Cd3S2Se in I-4m2
functional: HSEsol
calculated lowest direct band-gap energy E$_{dir}$: 1.759 eV

ZnSn$_2$GeO$_4$ in Cm
functional: rev-vdW-DF2
mean Zn-site bond distance (CN = 4): 2.050 Å

Sr$_6$GeN$_2$S in P4/mmm
functional: PET-MAD-S 1.6 (machine-learned potential)
volume per atom: 26 Å³ per atom

Mn$_2$PtO$_6$ in P4$_2$/mnm
functional: r²SCAN
maximum local spin moment: 2.950 μB

BaSr$_2$MnO$_5$ in I4/mcm
functional: r²SCAN
maximum local spin moment: 2.650 μB

SiGe in P-3m1, +1.5% biaxial strain in the (0001) plane
functional: Tersoff (force field)
lowest optical phonon frequency at Γ (imaginary shown as negative): 59.21 cm-1

CuAu-ordered GaAlAs$_2$ in P$\bar{4}$m2, +1% (001) biaxial strain
functional: GGA-PBEsol
calculated lowest direct band-gap energy E$_{dir}$: 0.891 eV

PbCrSi in C2
functional: LDA
remark: doubtful: it includes the strain energy of another functional's geometry
heat of formation: 0.4 eV per atom